Computed values

| formula | symmetry | system | theory | result |
|---|---|---|---|---|
| Ru9Pt | P-6m2 | - | BEEF-vdW | near-Fermi-level density of states (DOS, window half-width ≈ 0.2 eV) 0.949 states/eV per atom |
| CdZn4S3Se2 | I-4m2 | - | PET-MAD-S 1.6 (machine-learned potential) | elastic modulus C44 34.37 GPa; polycrystalline Poisson's ratio ν (Hill average) 0.320; polycrystalline P-wave velocity 4.617 km/s; isotropic aggregate VS 2.375 km/s; Debye temperature derived from elastic moduli 283.3 K |
| Na2Li2CaBi2 | R-3m, rhombohedral | - | r²SCAN | length of lattice vector a 4.944 Å; cell parameter along the c axis 26.33 Å; calculated density 4.628 g cm⁻³; average nearest-neighbor distance 3.050 Å |
| CoRu2Sb | Fm-3m, cubic | - | r²SCAN | net magnetization 0.59 Bohr magnetons per atom |
| Hf4SnS7Se3 | P3m1, trigonal | - | B1WC | computed minimum direct energy gap 2.195 eV |
| ZrCo6Ge4Si2 | P-6m2 | - | GGA-PBEsol | cell volume per atom 12.4 Å^3/atom |
| C6H8N2O2 | P21/c | +2% biaxial strain in the (010) plane, other dimensions held | rVV10 | strain energy per atom 0.779 meV per atom; mean in-plane stress (negative in compression) 0.704 GPa |
| CsRbMnCl4Br2 | I-4m2, tetragonal | in the CsKMnCl4Br2 lattice | TASK | max. atomic spin moment ms 3.399 μB |
| Au12Zn3Cu | Im-3m, cubic | -2.4% equibiaxial strain in (001) | r²SCAN | calculated density 16.59 g cm⁻³; average nearest-neighbor distance 2.789 Å; d_min(Cu–first shell) 2.794 Å; longest Cu–neighbour distance in the first coordination sphere 2.873 Å; strain perpendicular to the (001) plane 4.001 % |
| Rb2PtC6N6 | P-31m, trigonal | - | r²SCAN | computed minimum direct energy gap 5.994 eV |
| Pt2Pd2Fe5 | C2/m, monoclinic | - | MACE-MPA-0 (machine-learned potential) | E_f -0.10 eV/atom |
| WSnSSe2Te | P3m1, trigonal | - | rev-vdW-DF2 | cell volume per atom 23.4 Å^3/atom |